Computed values

formula & space group & method & average ε$_{∞}$ & directionally averaged long-wavelength refractive index \\
\hline
YScInGaN$_{4}$ & Pm, No. 6 & r2SCAN+D3(BJ) & 6.409 & 2.532 \\